Calculations on a neutral Sc vacancy (site 1 of 3) in YSc6N7 in Immm (28-atom cell, from the pure elements) with DFT-PBEsol yield a defect formation enthalpy ΔHf of 9.87 eV.